Computed values

ZnSnGe2O6 in C2/c by r2SCAN meta-GGA -> average partial charge on zinc by Bader partitioning 1.38 e, average partial charge on tin by Bader partitioning 1.46 e, average partial charge on germanium by Bader partitioning 2.52 e, average partial charge on oxygen by Bader partitioning -1.31 e
Zr(HPO4)2·H2O in P21/c by r2SCAN+rVV10 -> single-crystal elastic constant C11 74.3 GPa, single-crystal elastic constant C12 -12.1 GPa, single-crystal elastic constant C13 14.5 GPa, single-crystal elastic constant C22 66.6 GPa, single-crystal elastic constant C23 16.8 GPa, single-crystal elastic constant C33 36.9 GPa